4H-SiC (P63mc), interstitial Ni, in its lowest form at each charge by DD-r²SCAN (remark: not checked against measurements) => lowest principal value of the force dipole tensor at defect charge q = +1, Fermi level at the top of the valence band (positive when it dilates the crystal) 10.5 eV, intermediate principal value of the elastic dipole tensor (positive = expansive) for charge state +1, Fermi level at the VBM 14.4 eV, maximum eigenvalue of the elastic dipole tensor Pij for q = +1 and EF = E_VBM (positive = expansive) 16.1 eV
monoclinic HfO2, As_Hf, energetically preferred configuration in each charge state by DD-r²SCAN (remark: not checked against measurements) => lowest principal value of the force dipole tensor at defect charge q = -1, Fermi level at the top of the valence band (positive when it dilates the crystal) 3.9 eV, intermediate principal value of the elastic dipole tensor (positive = expansive) for charge state -1, Fermi level at the VBM 8.6 eV, maximum eigenvalue of the elastic dipole tensor Pij for q = -1 and EF = E_VBM (positive = expansive) 13.1 eV